- hydroxylated α-Al2O3(0001) with a bridging OH density of 15.3 nm⁻², band of the O-H stretch of hydrogen-bonded OH bonded to two Al (the higher in wavenumber of 2 such; one mode per cell) at the reacting site after the step O-H* + MoCl5 → O-MoCl4* + HCl, simulation cell of 1.4 nm²: GGA-PBEsol (remark: not checked against measurements; the product may have lower forms) infrared intensity (per cell, field normal to the surface) 12 km/mol
- otherwise H-terminated Si(001)-2×1, band of the umbrella of SiH3 bonded to Ge (one mode per cell) at the reacting site after the step SiH3CH3(g) → SiH3* + CH3* (at neighbouring atoms of two dimers in one row (bare Ge and bare Ge)), simulation cell of 2.4 nm²: r²SCAN+rVV10 (remark: not checked against measurements; this method's intensities are noisy on Si and Ge, and weak ones by twofold or more; the product may have lower forms) infrared intensity (per cell, field normal to the surface) 140 km/mol